DFT results

r2SCAN gives vacancy-ordered double perovskite Rb2SnBr6 (+2.25% biaxial (001) strain at constant perpendicular cell length) a mean distance to the closest neighbouring atom of 2.898 Å, a shortest bond length from Br to its first coordination sphere of 2.622 Å and a maximum first-shell bond length around bromine of 2.632 Å.